Simulation summary

compound & case & functional & remark & C_Q(¹⁷O) [MHz] & quadrupolar asymmetry parameter η$_Q$ \\
\hline
amorphous In-Zn oxide (In:Zn = 1:1) & O atom (bonded to 2 In and 1 Zn; 3.57 Å from the defect) at an O vacancy holding one H (charge +1; as H on metal; the missing O was bonded to 2 In and 2 Zn; nearest metals Zn at 1.9 Å, In at 2.1 Å, In at 2.2 Å, Zn at 2.3 Å and Zn at 3.0 Å) & r2SCAN & such values missed their lab check; a learned potential made the glass & 4.81 & 0.56 \\